{"formula": "Ga4Ta3NbO16", "sg": "C2", "xc": "HSE06", "mean distance from Ta to its 6 nearest neighbours [Å]": 1.995, "mean distance from Nb to its 6 nearest neighbours [Å]": 1.994}
{"formula": "wolframite-type FeMoO4", "sg": "P2/c", "case": "(110) surface, 7.1 Å film", "xc": "r²SCAN", "remark": "doubtful", "net magnetic moment [μB per atom]": 0.66}
{"formula": "Ti2MoGa2", "sg": "P4/mbm", "xc": "GGA-PBEsol", "volume [Å³ per atom]": 15.3}
{"formula": "La2LuScO6 (11-20)", "sg": "P-6m2", "case": "5.6 Å film", "xc": "GGA-PBEsol", "calculated band gap [eV]": 2.59}
{"formula": "La3CSb", "sg": "P63/mmc", "xc": "PET-MAD-S 1.6 (machine-learned potential)", "lowest optical phonon at the zone centre (negative if imaginary) [cm⁻¹]": 51.95}
{"formula": "InGa5Al2N8", "sg": "Cm", "case": "O substituting for N (site 1 of 8), 1 in 16", "xc": "GGA-PBEsol", "calculated widest gap near the Fermi level [eV]": 1.191, "calculated gap between filled and empty levels [eV]": 0.000}
{"formula": "CrPt2Au", "sg": "P4/mmm", "case": "Zn substituting for Pt, 1 in 16", "xc": "r²SCAN", "density of states within about 0.4 eV of the Fermi level [states/eV per atom]": 0.691, "spin polarisation near the Fermi level [%]": 65.71, "net spin moment of the cell [μB]": 27.82, "largest spin moment on one atom [μB]": 3.476}
{"formula": "Ti3In2Se6", "sg": "C2/m", "xc": "GGA-PBEsol", "formation energy [eV per atom]": -0.93}
{"formula": "PtPd6Ag2", "sg": "C2/m", "xc": "r²SCAN", "lattice constant a [Å]": 8.781, "lattice constant b [Å]": 3.956, "lattice constant c [Å]": 8.394, "density [g/cm³]": 12.52, "mean distance to the nearest neighbour [Å]": 2.764, "β of the conventional cell [°]": 107.3}
{"formula": "BaMg5Pt2 (010)", "sg": "Immm", "case": "8.2 Å film", "xc": "v2-sregTM", "work function [eV]": 3.30}
{"formula": "YPt2Cu2", "sg": "I4/mmm", "xc": "MACE-MPA-0 (machine-learned potential)", "elastic constant C44 [GPa]": 32.40, "Poisson's ratio (Hill average)": 0.386, "longitudinal speed of sound in a polycrystal [km/s]": 3.792, "transverse speed of sound in a polycrystal [km/s]": 1.636, "elastic Debye temperature [K]": 211.7}
{"formula": "SrCa2Au3", "sg": "P4/mmm", "xc": "GGA-PBEsol", "bulk modulus [GPa]": 54}
{"formula": "Ta2W3MoN6", "sg": "Cm", "case": "neutral antisite W on the Ta sublattice (site 2 of 2), 36-atom cell", "xc": "r²SCAN", "mean outward shift of the defect site's first shell of neighbours [Å]": -0.006, "largest shift of a host atom [Å]": 0.017}
{"formula": "Sr2SnO4 (strontium orthostannate)", "sg": "P42/ncm", "case": "Ge substitutional on Sn, 1 in 4", "xc": "GGA-PBEsol", "substitution energy [eV]": -0.14}
{"formula": "SrAg2SbAs", "sg": "P4/nmm", "case": "(100) surface, 9.2 Å film", "xc": "r²SCAN", "work function [eV]": 4.35}
{"formula": "brownmillerite dicalcium aluminate", "case": "P substitutional on O (site 3 of 3), 1 in 20", "xc": "HSE06", "calculated widest gap near the Fermi level [eV]": 2.516, "calculated gap between filled and empty levels [eV]": 1.702, "net spin moment of the cell [μB]": 1, "largest spin moment on one atom [μB]": 0.387}
{"formula": "ScV3B8", "sg": "P6/mmm", "case": "neutral antisite vanadium on the Sc sublattice, 48-atom cell, from the pure elements", "xc": "optB86b-vdW", "remark": "doubtful: it includes the strain energy of another functional's geometry", "formation energy [eV]": 1.04}
{"formula": "MgRh4Zn2Ge", "sg": "P4/mmm", "case": "neutral antisite Zn on the Rh sublattice, 32-atom cell, from the pure elements", "xc": "r2SCAN+D3(BJ)", "formation energy [eV]": 0.91}
{"formula": "Pb7SnSe8", "sg": "P-1", "case": "neutral Pb vacancy defect (site 3 of 4), 32-atom cell", "xc": "r2SCAN+SOC", "calculated widest gap near the Fermi level [eV]": 0.298, "calculated gap between filled and empty levels [eV]": 0.298}
{"formula": "AgZnAsO4", "sg": "I-4", "xc": "r²SCAN", "lattice constant a [Å]": 5.048, "lattice constant c [Å]": 8.003, "density [g/cm³]": 5.085, "mean distance to the nearest neighbour [Å]": 1.829, "shortest distance between two atoms [Å]": 1.693}
{"formula": "ZnO (zinc oxide)", "sg": "Cm", "xc": "GGA-PBEsol", "calculated band gap [eV]": 0.62, "lab value": "ZnO (wurtzite, P63mc): band gap 3.35 eV (300 K, direct)"}
{"formula": "RuCoGaSi", "sg": "F-43m", "case": "neutral Co vacancy defect, 32-atom cell, from the pure elements", "xc": "HSE06", "remark": "doubtful: it includes the strain energy of another functional's geometry", "formation energy [eV]": 0.38}
{"formula": "MgCd2SSe2", "sg": "Immm", "case": "(100) surface, 7.8 Å film", "xc": "TPSS", "remark": "doubtful: it includes the strain energy of another functional's geometry", "surface energy [J/m²]": 0.55}
{"formula": "Ba5La3S8", "sg": "R-3m", "case": "Se substituting for S (next to 4 Ba and 2 La), 1 in 16", "xc": "BLYP", "remark": "doubtful: it includes the strain energy of another functional's geometry", "substitution energy [eV]": 0.27}
{"formula": "Nb4Co5Sb5", "sg": "I-4", "xc": "HSE06", "calculated widest gap near the Fermi level [eV]": 1.499, "calculated gap between filled and empty levels [eV]": 1.499}
{"formula": "Tl4ZrSe4", "sg": "C2/m", "case": "atomically thin sheet, 1 layer", "xc": "r2SCAN+rVV10", "cleavage energy [J/m²]": 0.46}
{"formula": "Sr2LaTaO6", "sg": "C2/m", "xc": "WC", "hole mass (harmonic mean over directions) [m_e]": 2.961}
{"formula": "RuCoCu2Al4", "sg": "P4mm", "case": "Sn substitutional on Al (next to 6 Al, 4 Co and 4 Cu), 1 in 16", "xc": "r²SCAN", "lattice constant a [Å]": 2.991, "lattice constant c [Å]": 11.55, "mean distance from the doped site to its 14 nearest neighbours [Å]": 2.770, "change in volume per atom [%]": 1.960}
{"formula": "Ba2HgAsSb (100)", "sg": "P21/m", "case": "15.3 Å film", "xc": "r²SCAN", "calculated band gap [eV]": 0.54}
{"formula": "B2 PdAl", "sg": "Pm-3m", "case": "Sn substituting for Pd, 6.25% Sn", "xc": "OFR2", "density of states within about 0.4 eV of the Fermi level [states/eV per atom]": 0.290}
{"formula": "La3Ag2NiGa2Sn", "sg": "Amm2", "xc": "SevenNet-l3i5 (machine-learned potential)", "shear modulus (Hill average) [GPa]": 14.46, "Young's modulus (Hill average) [GPa]": 39.76, "highest zone-centre vibration of the computed cell [cm⁻¹]": 131.7, "energy of mixing from La3Ag2NiSn3 and La3Ag2NiGa3 in the P-62m structure [meV/atom]": 7.638, "Poisson's ratio (Hill average)": 0.375, "longitudinal speed of sound in a polycrystal [km/s]": 3.150}
{"formula": "LaTaSi3", "sg": "P63/mmc", "xc": "r²SCAN", "density of states within about 0.2 eV of the Fermi level [states/eV per atom]": 0.422}